Calculated properties

amorphous In-Ga-Zn-O (In:Ga:Zn = 2:3:1), metal with a share of the trapped electrons at interstitial H (charge -1; with two electrons trapped on metals)
functional: HSE06 ΔSCF on r2SCAN geometries
remark: not checked against measurements; a learned potential made the glass; some sites may ionize in a larger cell; some sites include a lasting rearrangement of the glass; most sites are probably less stable than at charge +1
1σ width of the Ga 2p core-level shift (CLS) distribution for the 7 sites where that species is Ga: 0.21 eV

ordered Ga0.125Al0.875N (space group Cm), W_Ga, alloy with ordered site occupancies
functional: r2SCAN with HSE06 band edges
remark: spin-orbit coupling matters here, and is left out; less sure for a partly filled d or f shell; an unsure finite-size correction; the host's gap may be too narrow
triple donor level (+3/+2) above E_v: 1.70 eV
triple donor level (+3/+2) below E_c: 3.53 eV

α-Al2O3, C_Al–N_O, charge +1, spin 1/2, about C1 symmetry, nucleus: O with 4 Al at 1.83 to 1.97 Å, 2.66 Å from the atom with the most spin
functional: DD-PBE0 on HSE06 geometries
remark: this charge is never the stable one
¹⁷O isotropic hyperfine coupling constant: -7.21 MHz
A_dip(¹⁷O) (A∥ = A_iso + 2A_dip): -5.03 MHz
e²qQ/h for ¹⁷O: 2.33 MHz
net spin within the atom's Voronoi cell: 0.027 electrons

CH2C(CH2)CHO* + O* → CH2C(CH2)CO* + OH* step on the (0001) surface of Ru
functional: RPBE//rev-vdW-DF2
E_act vs. separately adsorbed reactants: 1.55 eV

free pair of neutral cesium and lanthanum atoms, screened-to-unscreened ratio of the internuclear potential, for the lowest state found
functional: scalar-relativistic r2SCAN
remark: not checked against measurements
screening function Φ(R = 0.8 Å): 0.0142
screening function Φ(R = 0.9 Å): 0.0103
screening function Φ(R = 1 Å): 0.00765
screening function Φ(R = 1.1 Å): 0.00585

CH3C on γ-phase TiAl(110) with Al termination, 1.37 nm² of surface per periodic cell
functional: rev-vdW-DF2
remark: the surface itself rearranges
work function Φ at 8.8 nm⁻²: 3.42 eV
work function Φ at 9.5 nm⁻²: 3.30 eV

gaseous MoCp(allyl)(CO), name: (allyl)(carbonyl)(cyclopentadienyl)molybdenum
functional: binary-encounter-Bethe (BEB) theory on Hartree-Fock orbitals with an ωB97M-V threshold
remark: not checked against measurements; Hartree-Fock's electronic state may differ from DFT's; a ground state's spin is unsure
8 eV total electron ionisation (EI) cross-section: 0.296 Å²
10 eV total electron ionisation (EI) cross-section: 1.29 Å²
12 eV total electron ionisation (EI) cross-section: 3.02 Å²
15 eV total electron ionisation (EI) cross-section: 5.58 Å²
20 eV total electron ionisation (EI) cross-section: 10.8 Å²
30 eV total electron ionisation (EI) cross-section: 18.6 Å²

antimony-doped wurtzite GaN (16.7% of cation sites), stress-free, Ga40Sb8N48 SQS supercell, one configuration
functional: r²SCAN
remark: the same calculation in HSE06 missed its lab check
calculated E_gap (counting any defect levels): 0.45 eV

bixbyite In2O3 (space group Ia-3), C_O–H_i, ground-state configuration in each charge state
functional: r²SCAN
remark: not checked against measurements
algebraically smallest eigenvalue of P_ij, the elastic dipole tensor, in the -1 charge state with E_F at the valence-band edge (positive if the crystal expands): 7.0 eV
elastic dipole tensor, middle principal component, q = -1, E_F at VBM, positive if the defect expands the lattice: 8.0 eV
largest principal elastic dipole component, q = -1, Fermi level referenced to and set at the VBM (positive sign for lattice dilation): 9.0 eV

a-Ga2O3, O atom (neighbours Ga at 1.84 Å (which has 4 O), Ga at 1.89 Å (6 O), Ga at 1.90 Å (5 O)), non-defective cell, melt-quench realization 4, spectrum broadened by 1 eV, photon energies calibrated using the experimental ZnO peak
functional: r2SCAN with a full core hole
remark: such values missed their lab check; a learned potential made the glass
leading-edge position of the O K-edge XAS at σ_abs = 0.25 Mb: 532.97 eV
centre of gravity of the oxygen K-edge X-ray absorption spectrum over 528–548 eV: 539.23 eV
photon energy of the 1st of 4 absorption maxima at the oxygen K edge: 535.5 eV
O K-edge photoabsorption peak location (no. 2 of 4): 537.8 eV
photon energy at the 3rd of 4 O K-edge absorption maxima: 539.7 eV
oxygen K-edge absorption peak energy (4th of 4 peaks): 543.3 eV

clean Co(0001) surface, reaction WF6 → WF5* + F*, cell footprint 0.84 nm²
functional: rev-vdW-DF2//r2SCAN+rVV10
remark: r2SCAN+rVV10 missed its lab check on barriers; a higher saddle may lie on the way
reaction barrier from the adsorbed state: 0.03 eV
TS energy relative to separated reactants: -0.14 eV

amorphous In-Ga-Zn-O (In:Ga:Zn = 2:1:2), O atom (bonded to 1 Ga and 2 Zn at 1.80 to 2.01 Å), melt-quench model no. 3, without defects
functional: r²SCAN
remark: such values missed their lab check; a learned potential made the glass; the sign means little, as η is near 1
C_Q (e²qQ/h) of ¹⁷O: 3.22 MHz
EFG asymmetry parameter η: 0.94

a-SiO2 with an OH site density of 4.1 sites/nm², reaction O-H* + MoO2Cl2 → O-MoO2Cl* + HCl at a full inhibitor layer of 1,3-dimethylimidazol-2-ylidene (bound by IMe + H* → C5H9N2*; 0.7 per nm²), cell footprint 1.45 nm²
functional: r2SCAN+rVV10
remark: one patch of a glass that a learned potential made; the slab has a lower form
reacting H-Cl distance at the transition state: 1.46 Å
shorter of the two reacting Mo-O distances at the TS: 1.99 Å
longer of the two reacting Mo-O distances at the TS: 2.46 Å
reacting O-H distance at the transition state: 1.31 Å
reacting Mo-Cl distance at the transition state: 3.13 Å

TaO(OH)2-NHTaO(OH)2 + OH⁻ reaction in water (Ta–N cleavage, cluster model of an oxidized Ta nitride surface), 3 extra explicit H2O, [etchant] = 1 M, hydrolysis pathway
functional: r2SCAN-D4/SMD//B3LYP-D4
remark: this method missed its lab check; the metal has fewer neighbors than in many solids, so may react far more easily than its film; the metal may hold too few waters; ωB97M-V's barriers on metals are below measured ones; forms with a further bridge, which can be much lower, were left out
maximum Gibbs energy rise from the reactants or any minimum to a later transition state at 25 °C: 28.4 kJ/mol
log10 of the Eyring rate constant per bond (s⁻¹) at 25 °C and 1 M etchant: 7.8

perovskite (SrTiO3)_8 containing 4 substitutional Ba at Sr positions, one quasi-random cell, (001) film at -3% biaxial strain, space group P42mc, pseudocubic axes a ≤ b
functional: PBEsol on r2SCAN+rVV10 geometries
remark: not checked against measurements; for one orientation of the dopants
average titanium Born charge along a: 6.96 e
mean Born charge of titanium in the b direction: 6.96 e
Born effective charge along c averaged over all Ti ions: 4.91 e
average oxygen Born charge along a: -3.20 e
mean Born charge of oxygen in the b direction: -3.20 e
Born effective charge along c averaged over all O ions: -2.57 e

layered hexagonal (held flat) AlN with Sc on 41.7% of the cation sites, clamped to the wurtzite phase's (0001) plane at 0% biaxial strain, one quasi-random Al28Sc20N48 cell
functional: r2SCAN+rVV10
cell volume divided by the number of cation sites: 21.25 Å^3
lattice constant ratio (c/a): 1.356
average biaxial film stress σ_f (compressive negative): -23.0 GPa

TaCl5 adsorbed on the Si-terminated TaSi2(10-12) surface
functional: optB88-vdW//rev-vdW-DF2
remark: the same calculation in rev-vdW-DF2 missed its lab check
ΔE_ads (negative for stable adsorption): -1.66 eV
formation energy referenced to solid Ta and gas-phase HCl and H2: -5.97 eV

gas-phase reaction Sc(acac)3 → Sc(acac)2(CH3) + CH3C(O)CHCO, acac: acetylacetonate
functional: transition-state theory on ωB97M-V with Lindemann falloff
remark: this method missed its lab check on main-group rates; the saddle lies below the separated products; a bond opens before this saddle, over an unknown barrier
log10 of an upper bound on the rate constant in s⁻¹ at 300 °C, in 100 Pa of N2: -13.7

*SiF4 → *SiF3 + *F on NiSi2(111) (Si-terminated)
functional: optB88-vdW//rev-vdW-DF2
remark: not checked against measurements
reaction energy with each species adsorbed separately: -0.59 eV

gas-phase reaction CH3C(CH2)NC(CH3)NCCH2 → CH3C(CH2)NCCH3 + CH2CN
functional: r2SCAN+rVV10//PBE0-D3(BJ)
remark: not checked against measurements
ΔH_r(T = 298 K): 224.9 kJ/mol

aqueous [Cr(C2H3N3)(H2O)5]³⁺, octahedral, quartet, ligand bound by 1 ring N, protonated at ring N; ligand, in any protonation state: 1,2,4-triazole
functional: B3LYP-D4/C-PCM with 12 explicit outer waters
average distance from chromium to the nitrogen donor in the ligand's ring: 2.050 Å
average chromium–water bond length: 1.995 Å
H-bond count with outer waters (solute as donor): 10
count of accepted hydrogen bonds from outer-sphere water: 1

reaction Mo(PhMe)2(g) + 7 N2H4(g) → Mo(s) + 14 HCN(g) + 15 H2(g)
functional: ωB97M-V with measured sublimation enthalpies
remark: this method missed its lab check
reaction enthalpy at 298 K: 11.14 eV

the gas-phase ion-pair formation e⁻ + GeMe2Cl → GeMe2⁺ + Cl⁻ + e⁻
functional: r2SCAN-D4//ωB97X-D3(BJ)
remark: not checked against measurements
reaction threshold energy from thermochemistry at 0 K: 7.51 eV

amorphous In-Ga-Zn oxide (In:Ga:Zn = 1:3:2), Zn atom (neighbours O at 1.94, 1.98 and 2.11 Å; H at 1.63 Å; nearest metal Ga at 3.00 Å; 1.63 Å from the defect) at an O vacancy holding one H (charge -1; as H on metal; the missing O was bonded to 1 In, 1 Ga and 2 Zn; nearest metals Ga at 1.5 Å, Zn at 1.9 Å, Zn at 2.6 Å, In at 2.7 Å and Ga at 3.6 Å)
functional: LAK ΔSCF on r2SCAN geometries
remark: not checked against measurements; a learned potential made the glass; it may ionize in a larger cell; metals trap two of the electrons, and in HSE06 such forms are almost never as stable as charge +1; without the cell's charged background, about 0.2 eV higher per unit of positive charge
Zn 2p core-level binding energy shift relative to the Zn average in the defect-free film: 0.07 eV